First-principles data

crystal  symmetry  system  method  mean outward NN displacement Δr around the defect [angstrom]  maximum change in position of a host atom [angstrom]
Ti6ZnBi intermetallic  Pm-3  neutral Zn-on-Bi antisite, 32-atom cell  r²SCAN  -0.086  0.086